r²SCAN+rVV10 run on (101) surface of α-cristobalite SiO2 with 4.9 Q³ silanols/nm², band of the antisymmetric deformation of CH3 bonded to In (4 modes per cell) at the reacting site after the step O-SiMe3* + InMe3 → O-InMe2* + SiMe4 (earlier: SiMe3(NMe2) binds at O-H and loses NMe2 as HNMe2), simulation cell of 1.6 nm² (remark: such values missed their lab check in r2SCAN+rVV10; the product may have lower forms) finished: lowest harmonic frequency in the band = 1440 cm-1, harmonic wavenumber of the highest mode in the band = 1452 cm-1
r²SCAN+rVV10 run on aminated monoclinic HfO2(001), with 3.8 bridging NH2 and 3.8 bridging OH per nm², band of the rock of CH3 bonded to Si (mixed with the antisymmetric Si-C stretch of CH3 bonded to Si; the 2nd highest in wavenumber of 3 such; 2 modes per cell) at the reacting site after the step N-H* + SiMe3(NMe2) → N-SiMe3* + HNMe2, 1.1 nm² cell (remark: such values missed their lab check in r2SCAN+rVV10; the product may have lower forms) finished: lowest harmonic frequency in the band = 751 cm-1, harmonic wavenumber of the highest mode in the band = 759 cm-1